1. defect chalcopyrite ZnAl2Te4: HSE06 hybrid DFT calculated bandgap 2.45 eV
2. Mo1 S1 Se3 W1 (No. 164): HSE06+D3 calculated bandgap 0.99 eV
3. Ga2 N4 W1 (No. 227): HSE06 hybrid DFT calculated bandgap 2.69 eV
4. Mg2IrH5 (P4/nmm): HSEsol calculated bandgap 1.25 eV